* Al1 F3 (space group Cmcm, #63), interstitial hydrogen atom (H_i), in the growth that favours it most: r2SCAN with HSE06 band edges formation energy with Fermi level in mid gap 2.08 eV
* As1 Cd1 Cs1 Se3 (space group P2_1/c, #14), lithium at the cadmium position (Li_Cd), in the growth that favours it most: r2SCAN+rVV10 with HSE06 band edges (remark: further charges may be stable) formation energy with Fermi level in mid gap -0.13 eV